ordered Cd₀.₇₅Mg₀.₁₂₅Zn₀.₁₂₅S in Pm by PBE0 (remark: doubtful: it includes the strain energy of another functional's geometry) → energy of mixing from Cd3ZnS4 and Cd3MgS4 in the R3m structure 0.079 meV/atom